Task: estimate the HSE06 hybrid DFT result for a dangling bond on a Si atom back-bonded to three Si atoms, with S added, near the interface between HfO₂ and Si(001) (0.6 Å into the Si from interface 1, the upper (001) face of Si against HfO2) (remark: one site in one model; one charge is only metastable; a lower structure may be missing; the passivant also bonds to other atoms; the defect moves or rebonds away from this site; a nearby site is lower; a lower state of another sort isn't counted; includes a wider rearrangement of the stack; this method missed its lab check).
Answer: +1/0 CTL with respect to the VBM of Si -0.30 eV